When a surface Hf atom (bonded to 6 O, and to N of the adsorbate; 3.1 Å below the adsorbate-free surface's top heavy atom; one of 2 alike) beside intact adsorbed NH on am-HfO2 with a surface OH concentration of 6.7 per nm² (areal coverage of 0.84 per square nanometer) is calculated with r2SCAN ΔSCF on r2SCAN+rVV10 geometries (remark: its lab check passed, but had no case like this; one small patch, and a learned potential made the glass; its calibration, in a metal, may not carry over; a bond of the surface opens; less sure for a transition metal in a compound), the EB(Hf 4f7/2) (adsorbate-free surface E_vac = 0, calibrated to one experimental line) is 20.57 eV.